tetragonal ZrNb5Mo10 in I-42m, two dopants in close proximity by hybrid DFT (HSE06) (remark: doubtful: it includes the strain energy of another functional's geometry) -> pair association energy (negative favors association) 0.019 eV